1. [Pb(C5H7O2)(H2O)3]⁺(aq), roughly square pyramidal, singlet, ligand bound by 2 carbonyl O; ligand, in any protonation state: acetylacetonate: B3LYP-D4/C-PCM with 12 explicit outer waters mean bond length from Pb to the ligand's carbonyl O 2.401 Å, average lead–water bond length 2.703 Å, nHB donated to outer-shell waters 6, number of solute–outer water hydrogen bonds with the solute as acceptor 5